C₂₆H₁₆O₂ (P2₁/c), ε_biax = +1% in the (010) plane by r2SCAN+D3(BJ) → distance from carbon to the furthest atom in its first coordination sphere 1.446 angstrom
C₈H₇BrO₂ (P1̄), under an applied pressure of 2 GPa by r2SCAN+D3(BJ) → distance from carbon to the furthest atom in its first coordination sphere 1.462 angstrom, ΔV/V_0 -11.00 %
CS₂ (Pbcn), under an applied pressure of 0.5 GPa by HSE06+D3 → distance from carbon to the furthest atom in its first coordination sphere 1.541 angstrom, ΔV/V_0 -10.39 %
C₃H₅NTe₂ (P1̄), under an applied pressure of 1 GPa by HSE06+D3 → distance from carbon to the furthest atom in its first coordination sphere 1.306 angstrom, ΔV/V_0 -10.80 %
Sc₂W₂BC₂ (P1) by r2SCAN meta-GGA → distance from carbon to the furthest atom in its first coordination sphere 2.364 angstrom
C22H14N2 (P21/c), at 1 GPa by HSE06+D3 → distance from carbon to the furthest atom in its first coordination sphere 1.444 angstrom, ΔV/V_0 -5.741 %
ordered Ti₀.₇₅Hf₀.₂₅C (Cmmm) by r2SCAN meta-GGA → distance from carbon to the furthest atom in its first coordination sphere 2.247 angstrom
C₈H₄Cl₂N₂ (C2/c), under an applied pressure of 1 GPa by r2SCAN+D3(BJ) → distance from carbon to the furthest atom in its first coordination sphere 1.426 angstrom, ΔV/V_0 -6.833 %